Simulation summary

MACE-MPA-0 (machine-learned potential) run on MgCo₆Si₆ [P6/mmm, no. 191] (remark: without LO-TO splitting) finished: maximum zone-center phonon frequency (no LO-TO splitting) = 441 cm⁻¹
PET-OMAD-S (machine-learned potential) run on NbMo₃N₄ [C2/m, no. 12] (remark: without LO-TO splitting) finished: maximum zone-center phonon frequency (no LO-TO splitting) = 642 cm⁻¹
PET-OMat-S (machine-learned potential) run on Li₂CdPb [Fm3̄m, no. 225] (remark: without LO-TO splitting) finished: maximum zone-center phonon frequency (no LO-TO splitting) = 267 cm⁻¹
SevenNet-0 (machine-learned potential) run on TiTaAl₂ [Pmmm, no. 47] (remark: without LO-TO splitting) finished: maximum zone-center phonon frequency (no LO-TO splitting) = 299 cm⁻¹
DFT-PBE run on BaB₆ [Pm3̄m, no. 221] (remark: without LO-TO splitting) finished: maximum zone-center phonon frequency (no LO-TO splitting) = 1110 cm⁻¹
DFT-PBEsol run on Cd₂STe [P3m1, no. 156], +3% biaxial strain in the (0001) plane, other dimensions held (remark: without LO-TO splitting) finished: maximum zone-center phonon frequency (no LO-TO splitting) = 241 cm⁻¹
MACE-MPA-0 (machine-learned potential) run on PdCo2Pt3Ni2 [P4mm] (remark: without LO-TO splitting) finished: maximum zone-center phonon frequency (no LO-TO splitting) = 220 cm⁻¹
PET-MAD-S 1.6 (machine-learned potential) run on Ge₂SiC [Pmm2, no. 25], -1% uniaxial strain along [010] (remark: doubtful: it relaxed to a cell whose proportions differ from the given one's by over 8%; without LO-TO splitting) finished: maximum zone-center phonon frequency (no LO-TO splitting) = 646 cm⁻¹